a 4-atom Rh cluster on a free monolayer of MoS2, with one top S in 16 missing, unreacted with the surface
functional: HSE06+D3(BJ)//r2SCAN+rVV10
remark: the same calculation in r2SCAN+rVV10 missed its lab check; rests on an intact structure that is metastable against reacting with the surface
energy of the heaped or upright form less the flat-lying form: 0.41 eV

In_5 on clean TiN(100), prior to any reaction with the substrate
functional: RPBE
remark: the same calculation in r2SCAN+rVV10 missed its lab check; a larger cell may hold a lower, longer shape
energy of the heaped or upright form less the flat-lying form: 0.08 eV

5-atom Ta nucleus on a Cu(111) substrate, prior to any reaction with the substrate
functional: PBEsol
remark: the same calculation in r2SCAN+rVV10 missed its lab check
energy of the heaped or upright form less the flat-lying form: -0.24 eV

a 4-atom Ni cluster on α-cristobalite SiO2(101) with 4.9 F per nm², unreacted with the surface
functional: HSE06+D3(BJ)//r2SCAN+rVV10
remark: the same calculation in r2SCAN+rVV10 missed its lab check; the program warned about an electronic state
energy of the heaped or upright form less the flat-lying form: -0.50 eV

4-atom Mo nucleus on a Pt(111) substrate, prior to any reaction with the substrate
functional: PBEsol
remark: the same calculation in r2SCAN+rVV10 missed its lab check
energy of the heaped or upright form less the flat-lying form: 1.52 eV

a 2-atom W cluster on bare β-Si3N4(0001), unreacted with the surface
functional: PBEsol
remark: the same calculation in r2SCAN+rVV10 missed its lab check; an atom lies within the surface; rests on an intact structure that is metastable against reacting with the surface; the surface is metastable, as it has a lower form; the flat form isn't level
energy of the heaped or upright form less the flat-lying form: -0.34 eV

cluster of 4 Fe atoms on a WSe₂ monolayer, prior to any reaction with the substrate
functional: r2SCAN+rVV10
remark: this method missed its lab check; the flat form isn't level
energy of the heaped or upright form less the flat-lying form: -0.39 eV

5-atom Pt cluster on the bare α-Al₂O₃(0001) surface, prior to any reaction with the substrate
functional: r2SCAN+rVV10
remark: this method missed its lab check; the flat form isn't level
energy of the heaped or upright form less the flat-lying form: 0.09 eV

Pd_6 cluster on an h-BN monolayer, prior to any reaction with the substrate
functional: rev-vdW-DF2
remark: the same calculation in r2SCAN+rVV10 missed its lab check; the program warned about an electronic state; the flat form may be barely stable, or a saddle
energy of the heaped or upright form less the flat-lying form: -1.87 eV

Mo_4 on clean ZrN(100), prior to any reaction with the substrate
functional: RPBE
remark: the same calculation in r2SCAN+rVV10 missed its lab check; the program warned about an electronic state
energy of the heaped or upright form less the flat-lying form: 1.75 eV

4-atom Ni nucleus on an Al(111) substrate, prior to any reaction with the substrate
functional: RPBE
remark: the same calculation in r2SCAN+rVV10 missed its lab check; a larger cell may hold a lower, longer shape; rests on an intact structure that is metastable against reacting with the surface
energy of the heaped or upright form less the flat-lying form: 0.98 eV

3-atom Pt nucleus on a Ru(0001) substrate, prior to any reaction with the substrate
functional: PBEsol
remark: the same calculation in r2SCAN+rVV10 missed its lab check
energy of the heaped or upright form less the flat-lying form: 1.96 eV

Ru_5 cluster on a 1T-PtSe₂ monolayer, prior to any reaction with the substrate
functional: rev-vdW-DF2
remark: the same calculation in r2SCAN+rVV10 missed its lab check; rests on an intact structure that is metastable against reacting with the surface; the flat form isn't level
energy of the heaped or upright form less the flat-lying form: -0.67 eV

cluster of 5 Co atoms on the clean Ta termination of θ-TaN(0001), prior to any reaction with the substrate
functional: PBEsol
remark: the same calculation in r2SCAN+rVV10 missed its lab check; the program warned about an electronic state; its magnetic state differs between methods
energy of the heaped or upright form less the flat-lying form: 1.92 eV

cluster of 6 Ti atoms on a WS₂ monolayer, prior to any reaction with the substrate
functional: rev-vdW-DF2
remark: the same calculation in r2SCAN+rVV10 missed its lab check; rests on an intact structure that is metastable against reacting with the surface
energy of the heaped or upright form less the flat-lying form: 0.01 eV

5-atom Ti nucleus on a Mo(110) substrate, prior to any reaction with the substrate
functional: PBEsol
remark: the same calculation in r2SCAN+rVV10 missed its lab check
energy of the heaped or upright form less the flat-lying form: 1.72 eV

5-atom Ti nucleus on a W(110) substrate, prior to any reaction with the substrate
functional: RPBE
remark: the same calculation in r2SCAN+rVV10 missed its lab check
energy of the heaped or upright form less the flat-lying form: 1.92 eV

6-atom Al nucleus on a Rh(111) substrate, prior to any reaction with the substrate
functional: RPBE
remark: the same calculation in r2SCAN+rVV10 missed its lab check; a larger cell may hold a lower, longer shape
energy of the heaped or upright form less the flat-lying form: 2.17 eV

Au_4/m-HfO₂(-111) (clean surface), prior to any reaction with the substrate
functional: PBEsol
remark: the same calculation in r2SCAN+rVV10 missed its lab check; the flat form isn't level
energy of the heaped or upright form less the flat-lying form: 0.02 eV

a 3-atom Ag cluster on Ir(111), unreacted with the surface
functional: r2SCAN+rVV10
remark: this method missed its lab check
energy of the heaped or upright form less the flat-lying form: 1.28 eV

Sn_3 on clean GaN(10-10), prior to any reaction with the substrate
functional: rev-vdW-DF2
remark: the same calculation in r2SCAN+rVV10 missed its lab check
energy of the heaped or upright form less the flat-lying form: 1.37 eV

Ti_3 cluster on graphene, prior to any reaction with the substrate
functional: r2SCAN+rVV10
remark: this method missed its lab check
energy of the heaped or upright form less the flat-lying form: 0.85 eV

Ir_2 cluster supported on bare rutile TiO₂(110), prior to any reaction with the substrate
functional: r2SCAN+rVV10
remark: this method missed its lab check; depends on the slab's thickness
energy of the heaped or upright form less the flat-lying form: 1.41 eV

a 3-atom Au cluster on Si(111), with one CH3 on each top Si atom, unreacted with the surface
functional: rev-vdW-DF2
remark: the same calculation in r2SCAN+rVV10 missed its lab check; may include a change of the surface itself
energy of the heaped or upright form less the flat-lying form: 0.24 eV

Ru_4 on clean TaC(100), prior to any reaction with the substrate
functional: PBEsol
remark: the same calculation in r2SCAN+rVV10 missed its lab check; its magnetic state differs between methods
energy of the heaped or upright form less the flat-lying form: 1.18 eV

3-atom Au cluster on clean Ge(100), p(2×2) asymmetric-dimer reconstruction, prior to any reaction with the substrate
functional: PBEsol
remark: the same calculation in r2SCAN+rVV10 missed its lab check; may include a change of the surface itself; an atom lies within the surface; rests on an intact structure that is metastable against reacting with the surface
energy of the heaped or upright form less the flat-lying form: 0.65 eV

a 6-atom W cluster on monolayer MoSe2, unreacted with the surface
functional: HSE06+D3(BJ)//r2SCAN+rVV10
remark: the same calculation in r2SCAN+rVV10 missed its lab check
energy of the heaped or upright form less the flat-lying form: -2.54 eV

a 5-atom Mo cluster on Ti(0001), unreacted with the surface
functional: RPBE
remark: the same calculation in r2SCAN+rVV10 missed its lab check; the slab's magnetism may be an artefact
energy of the heaped or upright form less the flat-lying form: 0.74 eV

Al_6 on clean InP(110), prior to any reaction with the substrate
functional: r2SCAN+rVV10
remark: this method missed its lab check; may include a change of the surface itself; rests on an intact structure that is metastable against reacting with the surface; the flat form isn't level
energy of the heaped or upright form less the flat-lying form: 0.36 eV

Pd_6/W₂N(001), tetragonal β-Mo₂N prototype, unterminated, prior to any reaction with the substrate
functional: RPBE
remark: the same calculation in r2SCAN+rVV10 missed its lab check; the surface is metastable, as it has a lower form; the flat form isn't level
energy of the heaped or upright form less the flat-lying form: 1.19 eV